Simulation summary

tetragonal AgAuPd6Zn4 [I4/mmm] by BEEF-vdW → DOS near EF (about ±0.4 eV) 0.241 states/eV per atom
trigonal AlCu3GaHf2Ni [P3m1], +1.5% biaxial strain parallel to (0001) by vdW-DF-cx → DOS near EF (about ±0.4 eV) 0.434 states/eV per atom
monoclinic Cu5S7Sn2 [C2], -1.2% biaxial strain parallel to (100) by r²SCAN → DOS near EF (about ±0.4 eV) 0.366 states/eV per atom, strain energy 1.814 meV atom⁻¹, direction-averaged in-plane stress σip (positive for tension) -1.143 GPa
Sr3In2O4Te2 [R-3m], at 4.5 GPa by rVV10 → DOS near EF (about ±0.4 eV) 0.277 states/eV per atom
orthorhombic Fe6Mn5Si [Immm] by r²SCAN → DOS near EF (about ±0.4 eV) 1.028 states/eV per atom, degree of spin polarisation around EF 13.71 %, largest atomic spin magnetic moment 2.398 Bohr magnetons
hexagonal FeZn3Zr2 [P6_3/mmc] by optB86b-vdW → DOS near EF (about ±0.4 eV) 0.942 states/eV per atom, degree of spin polarisation around EF -14.35 %
triclinic C14H8AuP6O2 [P-1], at a pressure of 3 GPa by rVV10 → DOS near EF (about ±0.4 eV) 0.092 states/eV per atom
MnAg3 [P4/mmm], +2.4% shear strain between [110] and [001] by GGA-PBEsol → DOS near EF (about ±0.4 eV) 0.586 states/eV per atom, largest atomic spin magnetic moment 4.020 Bohr magnetons, strain energy 1.786 meV atom⁻¹, τ_shear 1.432 GPa
orthorhombic Si2W [Pnma], -1.6% biaxial strain parallel to (001) by rev-vdW-DF2 → DOS near EF (about ±0.4 eV) 0.106 states/eV per atom
trigonal C4Pb7Si [P3m1], at a pressure of 8 GPa by rVV10 → DOS near EF (about ±0.4 eV) 0.345 states/eV per atom
tetragonal Au4S3 [I4_1/amd], using the Cu4S3 cell parameters by GGA-PBEsol → DOS near EF (about ±0.4 eV) 0.407 states/eV per atom
monoclinic C5Ge7Pb4 [Pm] by TM → DOS near EF (about ±0.4 eV) 0.284 states/eV per atom